Simulation summary

- NaLiTe2 in P63/mmc, +0.75% biaxial strain in the (0001) plane: MACE-MPA-0 (machine-learned potential) volume per atom 28.9 Å3/atom
- cubic AgCu₂Sn in F4̄3m, #216: r²SCAN volume per atom 15.9 Å3/atom
- tetragonal InGaO₃ in I4/mcm, #140, at p = 7.5 GPa: LDA computed energy gap 0.64 eV; vs expt.: InGaO3 (β-Ga2O3 type, C2/m) at ambient pressure: band gap = 3.3 eV (approximate)
- orthorhombic W₅Mo₂ in Fmmm, #69: EAM (force field) Voigt–Reuss–Hill shear modulus 148.6 GPa, VRH-averaged elastic modulus E 382.3 GPa
- antiperovskite MgCCo₃, ferromagnetic: LDA D(E) averaged from about 0.4 eV below to about 0.4 eV above EF 0.952 states/eV per atom, spin polarization ratio near the Fermi energy -26.69 %, largest local spin magnetic moment μ_spin 0.348 μB
- tetragonal HfSnO₄ in P4̄m2, #115: revPBE volume per atom 11.9 Å3/atom
- Ge3Si3N8 in R3, +1% uniaxial strain along [0001]: PET-OMAD-S (machine-learned potential) volume per atom 10.5 Å3/atom
- rhombohedral Tl₃AsO₃ in R3m, #160: r²SCAN formation enthalpy -0.95 eV atom⁻¹
- SnSSe, sheet: LDA average two-dimensional elastic modulus E2D 66.98 N/m
- wurtzite mercuric sulfide, -3.6% uniaxial deformation along [112̄0], cell otherwise fixed: PBE min. optical phonon freq. at Γ (imag. as negative) 21.63 1/cm
- monoclinic ordered Mg₀.₅Zn₀.₅O in Cm, #8, biaxially strained by -1.5% in the (001) plane: HSE06@PBE computed energy gap 3.76 eV; vs expt.: Mg0.5Zn0.5O (alloy): band gap = 4.5 eV (film)
- trigonal ScGaP₂ in P3m1, #156: PW91 volume per atom 23.7 Å3/atom
- rock-salt ZrN in Fm-3m, +1.5% biaxial strain in the (001) plane, other dimensions held: PBE min. optical phonon freq. at Γ (imag. as negative) 435.8 1/cm
- hexagonal ScRe₆Ge₆ in P6/mmm, #191: PBE ρ 12.56 g/cm^3, mean NN distance 2.648 Å, lattice parameter a 5.351 Å, lattice parameter c 8.517 Å, mean distance between the rhenium site and the 10 closest atoms 2.683 Å
- rhombohedral KTiS₂ in R3̄m, #166: PBE D(E) averaged from about 0.2 eV below to about 0.2 eV above EF 0.443 states/eV per atom, average Fermi velocity 1.946 10⁵ m/s, largest local spin magnetic moment μ_spin 0.769 μB
- SnPt₂TeS₂Se₃, sheet: PBE computed smallest valence-to-conduction band gap at the same k-point 1.380 eV